Computed values

With r²SCAN-D4//ωB97X-D3(BJ), we obtain for the dissociative ionization channel e⁻ + Sn(OAc) → OAc⁺ + Sn + 2e⁻ (gas phase, rearranged cation) (remark: not checked against measurements; an atom's spin-orbit lowering may be too small) a thermodynamic threshold (T = 0 K) of 11.86 eV.
With r²SCAN + T-matrix and Boltzmann transport, we obtain for hydrogen incorporated on the carbon sublattice (H_C) in beta-carborundum (1×10²⁰ cm⁻³ neutral defects, each with 1 unpaired electron and hydrogen relaxed off-center) (remark: this method missed its lab check; leaves out scattering by the defect's spin or reorientation) a mean phonon-defect scattering rate τ⁻¹ at a frequency of 2 THz of 0.88 ns⁻¹, a mean phonon-defect scattering rate τ⁻¹ at a frequency of 3 THz of 6.4 ns⁻¹, a mean phonon-defect scattering rate τ⁻¹ at a frequency of 4 THz of 48 ns⁻¹, a mean phonon-defect scattering rate τ⁻¹ at a frequency of 6 THz of 240 ns⁻¹, a mean phonon-defect scattering rate τ⁻¹ at a frequency of 8 THz of 180 ns⁻¹ and a mean phonon-defect scattering rate τ⁻¹ at a frequency of 12 THz of 120 ns⁻¹.